At the r²SCAN+U+rVV10 level, V3As2O9 (P4bm, tetragonal) (for T = 300 K) shows a cubic-to-harmonic force ratio in percent at classical thermal displacements of 15, a % of heat-carrying phonon scattering from 4ph processes of 6 and a coherence contribution to lattice thermal conductivity in percent of 6.
At the r²SCAN+U level, VO2 (C2/c) (at 300 K) shows a cubic-to-harmonic force ratio in percent at classical thermal displacements of 16, a % of heat-carrying phonon scattering from 4ph processes of 3 and a coherence contribution to lattice thermal conductivity in percent of 2.
According to r2SCAN, BaNd2PdO5 (P4/mbm, tetragonal) (for T = 300 K) has a cubic-to-harmonic force ratio in percent at classical thermal displacements of 15, a % of heat-carrying phonon scattering from 4ph processes of 11 and a coherence contribution to lattice thermal conductivity in percent of 14.
At the r2SCAN level, InAsO3 (R3m, rhombohedral) (for T = 600 K) shows a cubic-to-harmonic force ratio in percent at classical thermal displacements of 21, a % of heat-carrying phonon scattering from 4ph processes of 23 and a coherence contribution to lattice thermal conductivity in percent of 8.